Q: What does HSE06 give for tetragonal Ti2PdAl8 in No. 123?
A: The density of states within about 0.4 eV of the Fermi level is 0.371 states/eV per atom.

Task: estimate the r2SCAN result for monoclinic FeNi5 in No. 10.
Answer: net moment 1.09 μB/atom

Q: What does HSE06 give for tetragonal Hf4CoBi2(101) in No. 140 (11.5 Å thick) (remark: doubtful: it includes the strain energy of another functional's geometry)?
A: The surface energy is 1.53 J/m2.

Q: What does vdW-DF2 give for a (110) film of IrCoAl2 (about 10 Å thick, with Ge for the outermost Al)?
A: The density of states within about 0.2 eV of the Fermi level is 0.395 states/eV per atom.

Task: estimate the HSE06 result for a (100) film of Ni2Si (about 8 Å thick, with Co for the outermost Ni).
Answer: net moment 0.19 μB/atom

Task: estimate the MACE-MPA-0 (machine-learned potential) result for a Ge_Al center (4-fold site) in orthorhombic Y2Cu4GaAl3 in No. 21 (1/9 substitution).
Answer: substitution energy 0.05 eV

Q: What does r2SCAN give for orthorhombic Mg2Y3Au3In in No. 38?
A: The lattice constant a is 3.979 Å, the lattice constant b is 13.24 Å, the lattice constant c is 7.736 Å, the density is 8.322 g/cm³, the mean distance to the nearest neighbour is 2.884 Å and the shortest distance between two atoms is 2.720 Å.

Task: estimate the HSE06+D3 result for a sheet of Mo2Se3Te in C2/m (1 layer).
Answer: cleavage energy 0.35 J/m2

Q: What does r2SCAN give for a (001) film of CaTiF6 (about 8 Å thick, with Cl for the outermost F)?
A: The ionization energy is 8.52 eV.

Q: What does r2SCAN give for orthorhombic MoCuAl2 in No. 65?
A: The lattice constant a is 5.684 Å, the lattice constant b is 7.207 Å and the lattice constant c is 2.790 Å.

Task: estimate the GLLB-SC result for triclinic MgGa2Se2Te2 in No. 1.
Answer: hole mass (harmonic mean over directions) 0.649 m_e

Task: estimate the optPBE-vdW result for the (110) surface of CuIn3 in P21/m (3.5 Å film).
Answer: computed band gap 0.00 eV

Q: What does r2SCAN+rVV10 give for a two-dimensional structure of monoclinic CoFCl in No. 11 (layer number N = 1)?
A: The hole mass (harmonic mean over directions) is 5.240 m_e and the largest spin moment on one atom is 2.634 μB.

Q: What does PET-OMat-S (machine-learned potential) give for an Ir_Rh center (next to 12 Rh) in tetragonal Rh3Pd in No. 123 (1/24 substitution)?
A: The substitution energy is -0.17 eV.

Q: What does r2SCAN give for Te substituting for S in famatinite Cu3SbS4 in I-42m (1 in 16)?
A: The density of states within about 0.4 eV of the Fermi level is 0.273 states/eV per atom.

Task: estimate the PBEsol+DMFT result for orthorhombic Ba3NiRu2Ir3Sb6 in No. 22.
Answer: largest lasting moment of a d shell in the paramagnet 0.150 μB, largest instantaneous moment of a d shell 1.460 μB and mass enhancement of the quasiparticles 1.100

Q: What does r2SCAN give for Ga substituting for Zn (site 3 of 3) in Hg2Zn3S5 in Cm (1 in 9)?
A: The lattice constant a is 13.14 Å, the lattice constant b is 3.924 Å, the lattice constant c is 9.830 Å, the mean distance from the doped site to its 4 nearest neighbours is 2.317 Å and the change in volume per atom is 1.426 %.

Task: estimate the PBEsol result for S substituting for Se (next to 1 Se) in LaSe2 in P21/c (1 in 16).
Answer: substitution energy -0.07 eV

Task: estimate the r2SCAN result for monoclinic TlFeS2(100) in No. 12 (15.1 Å thick) (remark: not the ground state; doubtful).
Answer: work function 4.02 eV

Task: estimate the r2SCAN result for a P_Te center in monoclinic Cu2HgGeS3Te in No. 8 (1/4 substitution).
Answer: lattice constant a 7.997 Å, lattice constant b 7.916 Å, lattice constant c 6.691 Å, mean distance from the doped site to its 4 nearest neighbours 2.305 Å and change in volume per atom -2.328 %

Q: What does LDA give for a neutral Cu_Au center in hexagonal AuCu3 in No. 194 (supercell of 24 atoms, under gold-rich conditions) (remark: doubtful: it includes the strain energy of another functional's geometry)?
A: The defect formation energy is 0.65 eV.

Task: estimate the PBEsol+DMFT result for a neutral V_F center (4-fold site) in orthorhombic FeAg3F7 in No. 65 (33-atom supercell) (remark: not the ground state).
Answer: largest lasting moment of a d shell in the paramagnet 4.825 μB and largest instantaneous moment of a d shell 4.841 μB

Task: estimate the OFR2 result for Sb substituting for W in TiW2NbSe8 in P-6m2 (1 in 8) (remark: doubtful: it includes the strain energy of another functional's geometry).
Answer: substitution energy 3.82 eV

Task: estimate the optB86b-vdW result for Hf4NiGe in I422.
Answer: density of states within about 0.2 eV of the Fermi level 1.153 states/eV per atom